Re substituting for Si in Ta2Si (space group I4/mcm) (1 in 8) was studied in HSE06 hybrid DFT, where its energy of substitution equals 2.01 eV.

Within DFT (PBEsol), B-site C in Sc2VIr5B2 (space group P4/mbm, tetragonal) (1 of 8 replaced) (remark: doubtful) is found to have an energy of substitution of 2.52 eV.

P-site C in BaIrP (space group P2_13, cubic) (1 of 16 replaced) was studied in r2SCAN meta-GGA, where its energy of substitution equals 3.66 eV.

Within r2SCAN meta-GGA, Hf-site Sc (6-fold site) in Hf3Co4Ge2Si2 (space group C2/m, monoclinic) (1 of 9 replaced) is found to have an energy of substitution of -0.29 eV.

Within MACE-MPA-0 (machine-learned potential), Hf-site Ni (4-fold site) in Hf3Ge2 (space group P4/mbm, tetragonal) (1 of 18 replaced) is found to have an energy of substitution of 1.21 eV.

Te substituting for Sb in KBaSb (space group F-43m) (1 in 8) was studied in SCAN+rVV10 (remark: doubtful), where its energy of substitution equals -0.75 eV.

Within HSE06 hybrid DFT, N-site As in fluorite-type UN2 (1 of 32 replaced) is found to have an energy of substitution of 4.83 eV.

Within r²SCAN+rVV10, Al-site Zn in MnAl12 (space group Im-3, cubic) (1 of 24 replaced) is found to have an energy of substitution of 0.21 eV.

Within PET-OMat-S (machine-learned potential), Bi-site Si in SrZnBiF (space group P4/nmm, tetragonal) (1 of 8 replaced) is found to have an energy of substitution of 0.13 eV.

Os-site In in Cs2K2OsO4 (space group C2/m, monoclinic) (1 of 4 replaced) was studied in HSE06 hybrid DFT (remark: doubtful: it includes the strain energy of another functional's geometry), where its energy of substitution equals 1.35 eV.

In-site Mg (site 3 of 5) in Ca3In12Sn (space group P4/mmm, tetragonal) (1 of 24 replaced) was studied in r²SCAN+rVV10, where its energy of substitution equals 0.19 eV.

Within PET-OMAD-S (machine-learned potential), Ag-site Mg in W4Ag (space group I4/m, tetragonal) (1 of 5 replaced) is found to have an energy of substitution of -0.68 eV.

Within r2SCAN meta-GGA, Ni-site W in FePt2Ni (space group P4/mmm, tetragonal) (1 of 8 replaced) is found to have an energy of substitution of 0.43 eV.

Within DFT-LDA, O-site S (4-fold site) in KAgCO3 (space group Ibca, orthorhombic) (1 of 12 replaced) (remark: doubtful: it includes the strain energy of another functional's geometry) is found to have an energy of substitution of 2.61 eV.

Within rev-vdW-DF2, Ba-site Rb in BaAg2BiAs (space group P4/nmm, tetragonal) (1 of 8 replaced) (remark: doubtful) is found to have an energy of substitution of 1.63 eV.

Within DFT-LDA, Mo-site Rh in Cr3Si-type Mo3Si (1 of 24 replaced) (remark: doubtful: it includes the strain energy of another functional's geometry) is found to have an energy of substitution of 0.79 eV.